{"compound": "monoclinic Al2RuCo2", "space_group": "C2/m, #12", "method": "PBEsol+DMFT", "maximum dynamically screened moment of a d shell in the paramagnetic state [μB]": 0.738, "largest unscreened (instantaneous) d-shell local moment [μB]": 1.563, "effective mass enhancement": 1.986}
{"compound": "L12 Ni3Ge", "space_group": "Pm-3m, #221", "system": "biaxially strained by -1.5% in the (111) plane", "method": "LDA+SOC", "avg. Fermi velocity vF [10⁵ m/s]": 1.452}
{"compound": "tetragonal Y2SiMoO8", "space_group": "I-4, #82", "system": "under biaxial strain of +2.4% in the (001) plane, other dimensions fixed", "method": "r2SCAN meta-GGA", "theoretical band gap [eV]": 2.55}
{"compound": "tetragonal ZnLa3", "space_group": "P4/mmm, #123", "method": "WC", "DOS near EF (about ±0.2 eV) [states/eV per atom]": 1.287, "avg. Fermi velocity vF [10⁵ m/s]": 3.294}
{"compound": "hexagonal AlMo4SiN2", "space_group": "P-6m2, #187", "system": "in the Ti4AlSiN2 lattice", "method": "HSE06 hybrid DFT", "DOS near EF (about ±0.2 eV) [states/eV per atom]": 0.746}
{"compound": "tetragonal Pb3AuBa", "space_group": "I4mm, #107", "method": "AM05", "volume per atom [Å³ per atom]": 31.6}
{"compound": "LaNiSiN", "space_group": "P4/nmm", "method": "DFT-LDA", "volume per atom [Å³ per atom]": 14.6}
{"compound": "cubic Ru4CrV3", "space_group": "Im-3m, #229", "method": "DFT (PBEsol)", "volume per atom [Å³ per atom]": 13.1}